Simulation summary

tungsten (Im3̄m), free-standing (110) nanofilm (thickness 1.12 nm), 5-atomic-layer slab, ordered N adsorption on the top side at a coverage of 7 × 10¹⁴ atoms/cm² / PBEsol on rescaled r2SCAN geometries (remark: not checked against measurements) / energy of adsorption per nitrogen atom from 1/2 N₂, negative when bound, neglecting zero-point vibrations: -1.86 eV